two-atom system of uncharged Li and Hf in free space, lowest electronic state found, positive when Hf carries the partial positive charge by scalar-relativistic r²SCAN => dipole at 0.125 Å internuclear separation 0.28 D, dipole at 0.15 Å internuclear separation 0.22 D, dipole at 0.2 Å internuclear separation 0.16 D, dipole at 0.25 Å internuclear separation 0.20 D, dipole at 0.3 Å internuclear separation 0.27 D, dipole at 0.35 Å internuclear separation 0.77 D
two-atom system of uncharged Zn and Hg in free space, lowest electronic state found, positive when Hg carries the partial positive charge by scalar-relativistic r²SCAN => dipole at 1.4 Å internuclear separation 0.48 D, dipole at 1.5 Å internuclear separation 0.52 D, dipole at 1.6 Å internuclear separation 0.52 D, dipole at 1.8 Å internuclear separation 0.49 D, dipole at 2 Å internuclear separation 0.43 D, dipole at 2.2 Å internuclear separation 0.35 D
aqueous cleavage of the Si-O bond of Si(OH)2-O in the ring Si(OH)2O(SiH2O)2 (a cluster model of strained SiO2) by water, +3 explicit H2O, pure H2O, associative by ωB97M-V/SMD//B3LYP-D4 (remark: this method missed its lab check; in ωB97M-V/SMD it lies below a neighboring minimum, so is no barrier from that side) => ΔG(TS2, 2 H transfers) vs. separated reactants at 25 °C 79.2 kJ mol⁻¹, relative Gibbs energy of TS3 (Si-O scission and H transfer, 25 °C, separated reactants = 0) 80.1 kJ mol⁻¹
WC (P-6m2), WC structure, sheared on the (10-10) plane in the [-12-10] direction, all other stresses zero by r²SCAN => relative volume change at 21% shear strain 1.3 %, relative volume change at 24.5% shear strain 1.6 %, relative volume change at 28% shear strain 1.8 %, relative volume change at 31.5% shear strain 1.8 %
threefold-coordinated As with a dangling bond, bonded to one As, one Ga and one In, near the interface of Al2O3 on the As-terminated In0.5Ga0.5As(001) surface, 1.3 Å into the In0.5Ga0.5As from interface 1, the upper As-terminated (001) face of In0.5Ga0.5As against Al2O3, total charge 0, reaction: As-H + H2O → As-OH + H2 by r²SCAN (remark: one path at one site in one model; an end point may not be fully relaxed; the path dips below its end; not checked against measurements) => reaction energy ΔEr (EFS − EIS) 0.44 eV
the Σ17 (334)[1-10] symmetric tilt grain boundary in fcc Cu by r²SCAN (remark: this method missed its lab check; a lower structure may exist; may depend on the cell's size) => interfacial energy of the grain boundary 0.610 J/m^2, interfacial excess volume per unit area 0.06 Å
W adatom on a freestanding h-BN monolayer by HSE (remark: such sites, shapes and spins missed their lab check) => total spin moment, charge state -1 5 μB, separation between the W atom and its closest neighbour, B, for q = -1 2.43 Å, atomic charge of W by Bader partitioning, total charge -1 -0.30 e
Mo(NH2)I2 adsorbed on Mo/N-terminated β-Mo2N(001) by r²SCAN+rVV10//rev-vdW-DF2 (remark: the same calculation in rev-vdW-DF2 missed its lab check; the program warned about an electronic state) => formation energy (reference phases: Mo(s), HI(g), NH3(g), H2(g)) -4.99 eV
an adlayer of atomic Si on Ru/Si-terminated CsCl-type RuSi(110), 0.97 nm² cell by rev-vdW-DF2 => Φ at 1.0 adsorbates per nm² 5.01 eV, average Bader charge per adsorbate at a coverage of 1.0 nm⁻² 0.52 e, Φ at 10.3 adsorbates per nm² 4.78 eV, average Bader charge per adsorbate at a coverage of 10.3 nm⁻² 0.14 e, Φ at 12.3 adsorbates per nm² 4.50 eV, average Bader charge per adsorbate at a coverage of 12.3 nm⁻² 0.10 e
amorphous Si3N4 with 4.3 NH2 and 4.3 NH per nm², reaction N-H* + butanal → N-(butanal·H)*, 1.16 nm² cell, gas at 10 Pa by transition-state theory on rev-vdW-DF2//r²SCAN+rVV10 (remark: this method missed its lab check on sticking probabilities; includes a surface proton's move; its edge-sharing tetrahedra may be unusually reactive; one patch of a glass that a learned potential made; the product can fall back, so it assumes a further step that takes 1 s; the slab has a lower form; with estimated vibrations) => log₁₀ of the net reaction rate per surface site (s⁻¹) at 150 °C, side reactions ignored -13.6, log₁₀ of the net reaction rate per surface site (s⁻¹) at 250 °C, side reactions ignored -13.8, log₁₀ of the net reaction rate per surface site (s⁻¹) at 350 °C, side reactions ignored -13.9, log₁₀ of the net reaction rate per surface site (s⁻¹) at 450 °C, side reactions ignored -14.0
aqueous conversion of [Bi(H2PO4)(H2O)7]²⁺ (dodecahedral, singlet, ligand bound by 1 phosphoryl O, protonated at phosphoryl O ×2) to [Bi(H2PO4)(H2O)6]²⁺ (pentagonal bipyramidal, singlet, ligand bound by 1 phosphoryl O, protonated at phosphoryl O ×2), balanced by liquid water; ligand, in any protonation state: phosphate by ωB97M-V/SMD//B3LYP-D4 with 12 explicit outer waters and a learned potential's vibrations (remark: not checked against measurements; unsure by about 10 kJ/mol) => standard Gibbs energy change at 25 °C 10.0 kJ mol⁻¹
diamond-cubic Ge, vacancy–carbon defect pair (V(Ge)–C(Ge)), overall spin moment 1 μB when the defect charge is -1, 2 μB when it is -2 by HSE (remark: the spin is unsure; depends on the cell's size; such values missed their lab check) => FWHM at 0 K of the luminescence from electron capture by a centre of charge -1 0.08 eV, PL FWHM (0 K, hole capture, initial charge -2) 0.05 eV
MgF2 (110) surface, reaction Mg* + 2 F* + 2 Al(CH3)3(g) → Mg vacancy + Mg(CH3)2(g) + 2 AlF(CH3)2(g) at a top Mg atom (originally bonded to 5 F), surface unit cell of 1.58 nm² by RPBE//r²SCAN+rVV10 (remark: r2SCAN+rVV10 missed its lab check on which materials etch) => overall reaction energy, normalized per atom removed 4.30 eV
beta-ZrSi (Cmcm), r2SCAN structure, axes c < a < b by PBEsol + Boltzmann transport with a constant relaxation time (remark: the same calculation in r2SCAN missed its lab check on Hall coefficients for a constant mean free path; a component's sign depends on the scattering that is assumed) => ordinary RH at 295 K (H ∥ a, low-field limit, negative if electron-like) -10.7 ×10⁻¹⁰ m³/C, weak-field ordinary Hall coefficient at 295 K with the magnetic field along the b axis -2.75 ×10⁻¹⁰ m³/C, low-field ordinary Hall coefficient RH at 295 K for B ∥ c -20.2 ×10⁻¹⁰ m³/C, directional mean of the ordinary Hall coefficient for ωcτ ≪ 1 at 295 K (RH < 0 for electrons) -11.2 ×10⁻¹⁰ m³/C
Ge–Si bond cleavage in GeF3-SiH3 (a cluster model of SiGe) by HF2⁻ in aqueous solution, 3 extra explicit H2O, [etchant] = 1 M, associative pathway by r²SCAN-D4/SMD//B3LYP-D4 (remark: this method missed its lab check; the change with temperature is unreliable; ωB97M-V's barriers for Ge and SiGe are far above those from measured etch rates) => base-10 logarithm of the per-bond Eyring rate in s⁻¹ at 80 °C and an etchant concentration of 1 mol L⁻¹ -4.4
amorphous HfO2 with no terminating surface groups, HfCl4 adsorbed on a full inhibitor layer of (dimethylamino)trimethylsilane (bound by SiMe3(NMe2) → SiC3H9* + C2H6N*; 0.8 per nm²), 1.19 nm² slab cell, gas phase at 10 Pa by transition-state theory on r²SCAN+rVV10 (remark: not checked against measurements; one patch of a glass that a learned potential made; with estimated vibrations) => log10 θ_mol,eq (fractional, non-reactive) at 250 °C 0.0
(Ca, Si)-codoped w-AlN with Ca on 8.33% and Si on 8.33% of cation sites, film orientation (0001), +3% biaxial strain, single quasi-random Al40Ca4Si4N48 supercell, mono-domain by r²SCAN (remark: not checked against measurements) => piezoelectric coefficient e33 2.06 C/m2, piezoelectric coefficient e31 -0.37 C/m2, piezoelectric coefficient e15 -0.13 C/m2, clamped-film piezoelectric coefficient e31,f -1.19 C/m2
a-In–Ga–Zn–O with cation ratio In:Ga:Zn = 1:3:2, O atom (bonded to 1 In, 1 Ga and 1 Zn at 1.84 to 2.07 Å), defect-free quenched configuration #4 by r²SCAN with semicore states (remark: such values missed their lab check; a learned potential made the glass) => ¹⁷O quadrupole coupling constant (C_Q) 5.00 MHz
6-layer stack of InSe in AbbA BccB AbbA BccB AbbA BccB stacking, stacking order: bottom → top, anions: uppercase by r²SCAN+rVV10 (remark: not checked against measurements) => site-averaged electrostatic potential difference φ_2 − φ_1 (layers indexed bottom to top) 12.0 mV, areal density of electrons transferred upward from layer 1 to layer 2 0.22 ×10¹² cm⁻², site-averaged electrostatic potential difference φ_3 − φ_2 (layers indexed bottom to top) 3.8 mV, areal density of electrons transferred upward from layer 2 to layer 3 -0.38 ×10¹² cm⁻², site-averaged electrostatic potential difference φ_4 − φ_3 (layers indexed bottom to top) -2.7 mV, areal density of electrons transferred upward from layer 3 to layer 4 0.36 ×10¹² cm⁻²
atomic H adsorbed on fluorinated monoclinic ZrO2(-111), with 18.0 F per nm², surface coverage 0.75 /nm² by HSE06-D3//r²SCAN+rVV10 (remark: not checked against measurements; the surface is metastable, as it has a lower form; a bond of the surface opens) => energy of adsorption, negative when adsorption is favorable -1.11 eV, E(adsorbate/surface) − E(surface) − ½E(H2) 1.16 eV
gas-phase reaction ScBr3 + H2O → ScBr2(OH) + HBr by PBE0-D3(BJ) (remark: not checked against measurements; the saddle lies below the separated products; the reactants first form a complex; the barrier from the reactants' complex may be much higher) => ΔH‡ (298 K), one step, relative to separated reactants -19.6 kJ mol⁻¹, entropic term ΔS‡ of the one-step barrier at 298 K and 1 bar, measured from separated reactants -123 J/(mol K)
the fcc Rh(111) / 3.6 Si atoms per nm² / fcc Rh(111) junction, listed from the bottom up, close-packed rows parallel, the two leads aligned by GGA-PBEsol (remark: the same calculation in r2SCAN missed its lab check; an idealized interface; a lower structure may exist) => separation energy per unit area at the weakest plane 4.55 J/m^2
two-atom system of uncharged Ca and Xe in free space, lowest state found, E(AB) − E(A) − E(B) by scalar-relativistic LDA (remark: not checked against measurements) => interaction energy at a separation of 3.25 Å 0.100 eV, interaction energy at a separation of 3.5 Å 0.016 eV, interaction energy at a separation of 3.75 Å -0.029 eV, interaction energy at a separation of 4 Å -0.051 eV, interaction energy at a separation of 4.4 Å -0.056 eV
Heusler SnPd2Lu, geometry optimized at the r²SCAN level by LAK => ballistic conductance per unit area across the (001) plane 0.513 ×10¹⁵ S/m², ballistic conductance per unit area across the (110) plane 0.545 ×10¹⁵ S/m², ballistic conductance per unit area across the (111) plane 0.562 ×10¹⁵ S/m²
Ti (P6_3/mmc), Co solute by optB86b-vdW on r²SCAN geometries (remark: the same calculation in r2SCAN missed its lab check; this route is in doubt) => activation energy for interstitial diffusion at equilibrium, referenced to the most stable site 0.79 eV
Cl at the symmetric Σ17 [001] tilt grain boundary with (530) boundary plane in bcc Mo, 1 solute atom per 0.87 nm² by r²SCAN (remark: only its sign was checked against measurements) => solute-induced change in the work of separation per solute atom in the Rice-Wang model, solute staying where cleavage leaves it (negative = embrittling) -4.09 eV, work of separation with solute minus that without, per area (solute not moved to another surface site after cleavage) -0.75 J/m^2
AlN (P6_3mc), ordered substitutional alloy with B occupying 1/6 of the Al sites, hexagonal wurtzite, P31m-symmetric Al5BN6 cell with no net charge, stretched along [0001], free of lateral and shear stress by r²SCAN => tensile stress (true) at 8.8% extension 28.1 GPa
the MnP-type NiSi(010) / 7 atomic planes of Ti-terminated rock-salt TiN(111) / MnP-type NiSi(010) junction, listed from the bottom up, matched at 4:15:4 surface cells, strained by up to 3.7%, each crystal's close-packed rows turned from the last one's by 5° then 5° by GGA-PBEsol (remark: the same calculation in r2SCAN missed its lab check; an idealized interface) => work of adhesion between the TiN and the upper NiSi 4.42 J/m^2
bare (111) surface of Cu2O, ordered monolayer of C6H6O (R-OH → RO* + H*, R = phenyl, H* on a surface anion), 4.84 molecules/nm², 3 per cell by rev-vdW-DF2 (remark: this kind of calculation missed its lab check; such tilts were far too large; a non-stoichiometric surface may be more stable; not every molecule is bonded to the surface; protons moved, so the layer isn't quite the equation's product; includes a rearrangement of the surface) => tail tilt ⟨θ⟩ from the surface normal 38 °
NiSi2 (Fm-3m), freestanding NW (wire axis ∥ [110], D = 1.34 nm), 41 atoms per unit cell, composition Ni14Si27, T = 300 K, transport along the wire axis by RPBE on rescaled r²SCAN geometries (remark: not checked against measurements) => ballistic conductance for a Fermi level shift of -0.2 eV 8.84 G₀, ballistic conductance for a Fermi level shift of -0.1 eV 7.28 G₀, ballistic conductance for a Fermi level shift of +0.1 eV 9.18 G₀, ballistic conductance for a Fermi level shift of +0.2 eV 10.5 G₀
one added water molecule (whole or as two hydroxyls) in amorphous In-Ga oxide (In:Ga = 1:1), charge 0, as two hydroxyls, with O bonded to Ga at 1.86 Å, In at 2.14 Å, and O bonded to Ga at 2.01 Å, In at 2.41 Å, In at 2.60 Å by r²SCAN (remark: a learned potential made the glass) => highest local vibrational mode frequency of the defect (harmonic, frozen host) 3667 cm-1, avg. Bader charge per atom of that O -1.30 e
the reaction AlH(CH2CHCH2)* → AlH* + CH2CHCH2* on Al/Rh-terminated RhAl(110) by harmonic transition-state theory on RPBE//rev-vdW-DF2 => decadic logarithm of the forward rate coefficient in s⁻¹ at 200 °C -3.1, decadic logarithm of the forward rate coefficient in s⁻¹ at 300 °C -0.6, decadic logarithm of the forward rate coefficient in s⁻¹ at 400 °C 1.2, common logarithm of the rate constant of the back reaction in s⁻¹ per site, at 300 °C and unit coverages 2.8